When lithium tetrachloroaluminate (space group P-42c) is calculated with DFT (r2SCAN), the formation energy per atom is -1.91 eV atom⁻¹.
When ordered PbTe0.5Se0.5 (space group R-3m) is calculated with DFT (r2SCAN), the formation energy per atom is -0.58 eV atom⁻¹.
We ran r²SCAN+rVV10 on Y4CN (space group Imma) and found that its formation energy per atom is -0.85 eV atom⁻¹.
When Ba5Y8Mn4O21 (space group I4/m) is calculated with r²SCAN+U, the formation energy per atom is -3.28 eV atom⁻¹.
When LiSi2N3 (space group Cmc21) is calculated with hybrid DFT (HSE06), the formation energy per atom is -1.23 eV atom⁻¹.
We ran hybrid DFT (HSE06) on lithium zinc silicate (space group Pc) and found that its formation energy per atom is -2.40 eV atom⁻¹.
We ran r²SCAN+rVV10 on Nb2Y5O12 (space group C2/m) and found that its formation energy per atom is -3.64 eV atom⁻¹.
When CdAl4As4Se (space group R3m) is calculated with HSE06+D3, the formation energy per atom is -0.56 eV atom⁻¹.
We ran DFT (r2SCAN) on barium orthotitanate (space group I4/mmm) and found that its formation energy per atom is -3.27 eV atom⁻¹. Measurements on Ba2TiO4 (monoclinic, P21/c) find a formation enthalpy of -2233.4 kJ/mol (298 K).
We ran r²SCAN+rVV10 on gudmundite (FeSbS) and found that its formation energy per atom is -0.29 eV atom⁻¹.
We ran DFT (r2SCAN) on SnMn3C (space group Pm-3m) and found that its formation energy per atom is -0.09 eV atom⁻¹.
When cesium hexafluorobismuthate (space group R-3) is calculated with DFT (r2SCAN), the formation energy per atom is -2.41 eV atom⁻¹.